We ran HSE06//r²SCAN+rVV10 on the removal of one surface atom as SiO(g) on 4H-SiC(0001), with one H on each top Si atom, after adsorbing 12.2 O per nm² (0.98 nm² cell) (remark: not checked against measurements; a rebuilt layer, which a real surface needn't reach; an upper bound; on the hexagonally stacked one of this polytype's two terraces) and found that its removal energy (at the easiest site found, with any ligands taken from the surface) is 11.30 eV.
We ran detailed balance with unit sticking on optB88-vdW//rev-vdW-DF2 on AlH2(N(CH3)2) adsorbed on Al-terminated γ-TiAl(110) (remark: the same calculation in rev-vdW-DF2 missed its lab check on binding energies) and found that its log10 of the desorption rate constant in s⁻¹ (200 °C) is -5.2, its log10 of the desorption rate constant in s⁻¹ (300 °C) is -1.2 and its log10 of the desorption rate constant in s⁻¹ (400 °C) is 1.6.
We ran a collision-limit estimate on ωB97M(2)//PBE0-D3(BJ) on the gas-phase reaction PCl2(OH) → PCl2 + OH (remark: not checked against measurements) and found that its log10 of an upper bound on the high-pressure rate constant in s⁻¹ (200 °C) is -27.2, its log10 of an upper bound on the high-pressure rate constant in s⁻¹ (300 °C) is -19.3 and its log10 of an upper bound on the high-pressure rate constant in s⁻¹ (400 °C) is -13.8.
We ran PBEsol on HSE06 geometries on V_Ti in anatase TiO2 (charge -1, spin 1/2, about Cs symmetry, nucleus: Ti with 6 O at 1.85 to 2.04 Å, 2.04 Å from the atom with the most spin) (remark: this charge is never the stable one; the state is in doubt) and found that its isotropic ⁴⁷Ti hyperfine coupling a is 2.80 MHz, its axial ⁴⁷Ti hyperfine coupling b (A∥ = a + 2b) is 0.41 MHz, its quadrupole coupling eQVzz/h of ⁴⁷Ti is 47.8 MHz and its net spin on the atom (in its Voronoi cell) is -0.014 electrons.
When the surface step Rh(CH2CHCH2)* + H* → Rh* + CH3CHCH2* on RhAl(110) terminated by both Al and Rh is calculated with RPBE//rev-vdW-DF2 (remark: the saddle is only one stage's, and another may be higher; DFT didn't follow the whole path), the activation barrier from the separately adsorbed reactants is 0.88 eV.
When a heterobilayer with GaS on top of polar CuInP2S6 (√3×√3 on 1×1 cells, rotated by 30°, the polar layer strained to fit, the polar layer's dipole towards GaS, which lies on its side with the Cu) is calculated with r²SCAN+rVV10 (remark: not checked against measurements), the interlayer binding energy is 16.67 meV/Å², the interlayer spacing between the facing atomic planes is 3.170 Å, the electrostatic potential step (vacuum above minus below) is 0.573 V and the electron transfer from the polar layer to GaS is -0.49 ×10¹² cm⁻².
When the aqueous equilibrium [Ge(H2O)4]²⁺ + Cl⁻ ⇌ [GeCl(H2O)2]⁺ + 2 H2O is calculated with PBE0-D3(BJ)/SMD//B3LYP-D4 with 12 explicit outer waters (remark: the same calculation in ωB97M-V/SMD missed its lab check; the method's mean absolute error on like measurements is 2.2 log units), the log10 of the binding constant at 25 °C is 4.7.
We ran ωB97M-V//r²SCAN+rVV10 on W(CO)6 adsorbed on a full inhibitor layer of (dimethylamino)trimethylsilane (bound by SiMe3(NMe2) + H* → SiC3H9* + C2H7N; 2.8 per nm²) on amorphous SiO2 with 4.1 OH per nm² (1.45 nm² cell) (remark: not checked against measurements; one patch of a glass that a learned potential made; the slab has a lower form) and found that its molecular adsorption energy (negative if bound) is -0.61 eV.